Simulation summary

With DFT-r2SCAN, we obtain for AlZnCdSbTe₂ in Cm a density of 5.21 g/cm³, an energy above competing phases of 18 meV/atom and a cohesive energy of 2.65 eV/atom.
With DFT-r2SCAN, we obtain for Zn₂AsN₃ in Cmc2₁ a density of 5.97 g/cm³, an energy above competing phases of 3 meV/atom and a cohesive energy of 3.46 eV/atom.